bare β-Ga2O3(010), ordered monolayer of the thiol C10H5F17S (R-SH → RS* + H*, R = 1H,1H,2H,2H-perfluorodecyl, H* on a surface anion) by optB88-vdW on rev-vdW-DF2 geometries (remark: not checked against measurements; the uncoated surface has a lower, rebuilt form; a small difference, which magnifies errors) => reaction energy per added molecule (on going from 1.46 to 2.91 per nm², negative if favourable) -3.1 eV
alpha-Al2O3 (R-3c, #167), complex of aluminum-site carbon and aluminum-site magnesium, charge -1, spin 1/2, about C1 symmetry, nucleus: Al with 6 O at 1.82 to 2.12 Å, 3.18 Å from the atom with the most spin by DD-PBE0 on HSE06 geometries (remark: the isotropic part lacks core polarization) => isotropic ²⁷Al hyperfine coupling a 19.7 MHz, axial ²⁷Al hyperfine coupling b (A∥ = a + 2b) 1.86 MHz
rocksalt-structured Zn0.67Mg0.33O with substitutional Si (2.08% of cation sites) and charge-compensating cation vacancies (2.08% of cation sites), zero pressure, one Zn30Mg16SiO48 SQS by r2SCAN meta-GGA (remark: the same calculation in r2SCAN+rVV10 missed its lab check) => energy relative to the wurtzite phase 38.8 meV per formula unit
α-cristobalite SiO2(101) surface with 4.9 single silanol groups per nm², band of the bend of OH bonded to Si (the lower in wavenumber of 2 such; one mode per cell) at the reacting site after the step O-HfCl3* + iPrOH → O-HfCl2(OiPr)* + HCl (earlier: HfCl4 binds at O-H and loses Cl as HCl), computational cell 1.6 nm² in area by DFT (PBEsol) (remark: such values missed their lab check in r2SCAN+rVV10; another conformer than in r2SCAN+rVV10; the product may have lower forms) => harmonic wavenumber 873 cm-1
aqueous cleavage of the Si-H bond of Si(OH)-H on an edge of a ten-atom cage cut from silicon and capped with H, as on a (100) face (a cluster model of silicon) by F⁻ with NH4⁺, 1 M pre-complexed etchant, +3 explicit H2O, associative route by PBE0-D3(BJ)/SMD//B3LYP-D4 (remark: this method missed its lab check; the change with temperature is unreliable) => log10 of the Eyring rate per bond in s⁻¹ (80 °C, 1 mol/L of preassociated etchant) 1.3
hydroxylated m-ZrO2(-111) at a bridging OH coverage of 4.5 nm⁻², surface O atom (bonded to 3 Zr, and to C of the adsorbate; 1.2 Å below the adsorbate-free surface's top heavy atom) beside intact adsorbed CO2, 0.75 nm⁻² coverage by r²SCAN on r²SCAN+rVV10 geometries (remark: a bond of the surface opens) => Bader charge of O (ground state) -1.30 e, Bader charge of O (with the core hole, counting its charge) -0.78 e
gaseous GeF2Cl2, name: dichlorodifluorogermane by binary-encounter-Bethe (BEB) theory on G0W0 levels//ωB97X-D3(BJ) (remark: not checked against measurements) => total electron-impact ionization cross section at 200 eV 8.87 Å², total electron-impact ionization cross section at 500 eV 5.40 Å², total electron-impact ionization cross section at 1000 eV 3.32 Å²
ZrSiO4 (I41/amd), P on Si's site next to P on Si's site, in its lowest form at each charge by HSE06 hybrid DFT (remark: not checked against measurements) => change in formation energy at a hydrostatic volume change of -1.5% (charge 0) 61 meV, change in formation energy at a hydrostatic volume change of +1.5% (charge 0) -75 meV, change in formation energy at -2% biaxial strain in the (001) plane (charge 0) 22 meV, change in formation energy at +2% biaxial strain in the (001) plane (charge 0) -87 meV, change in formation energy at -1% strain under uniaxial stress along [100] in the most favourable orientation (charge 0) 2 meV, change in formation energy at +1% strain under uniaxial stress along [100] in the most favourable orientation (charge 0) -17 meV